Calculated properties

Formula & Symmetry & Functional & Electron effective mass m$_n$* (density of states) [mₑ] & N$_C$ (300 K) [per cm³] & Energy separation to the next conduction band [eV] & Hole mass [mₑ] & Valence band DOS mass [mₑ] & N$_v$ at 300 K [per cm³] \\
\hline
Cs4GeSiS6 & Cm & r2SCAN+rVV10 & 3.1 & 1.4e+20 & 0.67 & 7.3 & 8.0 & 5.7e+20 \\